First-principles data

formula; functional; result
Si1−xGex (x = 0.46875)/Si1−xGex (x = 0.25), coherently strained to (001)-oriented Si; HSE06 + SOC; "conduction band offset of Si0.75Ge0.25 with respect to Si0.53125Ge0.46875 -0.0877 eV; valence band offset of Si0.53125Ge0.46875 with respect to Si0.75Ge0.25 0.224 eV; calculated energy gap of Si0.53125Ge0.46875 0.799 eV; calculated energy gap of Si0.75Ge0.25 0.935 eV"
InxGa1−xN (x = 0.25)/In0.3125Al0.375Ga0.3125N, coherently strained to (10−10)-oriented In0.25Ga0.75N; HSE06 + SOC; "conduction band offset of In0.3125Al0.375Ga0.3125N with respect to In0.25Ga0.75N 0.225 eV; calculated energy gap of In0.25Ga0.75N 2.27 eV; calculated energy gap of In0.3125Al0.375Ga0.3125N 2.62 eV"
InxGa1−xAs (x = 0.9375)/InxGa1−xSb (x = 0.125), coherently strained to (001)-oriented InAs; HSE06 + SOC; "conduction band offset of In0.125Ga0.875Sb with respect to In0.9375Ga0.0625As 0.829 eV; valence band offset of In0.9375Ga0.0625As with respect to In0.125Ga0.875Sb -0.638 eV; calculated energy gap of In0.9375Ga0.0625As 0.277 eV; calculated energy gap of In0.125Ga0.875Sb 0.468 eV"
InxAl1−xSb (x = 0.8125)/InxAl1−xSb (x = 0.625), coherently strained to (001)-oriented In0.625Al0.375Sb; HSE06 + SOC; "conduction band offset of In0.625Al0.375Sb with respect to In0.8125Al0.1875Sb 0.193 eV; valence band offset of In0.8125Al0.1875Sb with respect to In0.625Al0.375Sb 0.118 eV; calculated energy gap of In0.8125Al0.1875Sb 0.447 eV; calculated energy gap of In0.625Al0.375Sb 0.759 eV"